Q: What does DFT (PBEsol) give for interstitial H in a stack of orthorhombic Hf0.5Zr0.5O2 between TiN(111) electrodes with 5.6 more O per nm² (2.5 Å from the outermost electrode layer at interface 1, areal density 6.3×10¹³ cm⁻²) (remark: one site in one model)?
A: The defect-to-electrode electron transfer (Bader charge analysis) is -0.33 and the Bader charge of the H atom is -0.49 e.